Computed values

crystal & symmetry & system & functional & CBM depth below vacuum [eV] \\
\hline
orthorhombic strontium chloride & Pnnm & (100) facet, t_film = 9.9 Å & HSE06@PBE & 2.11 \\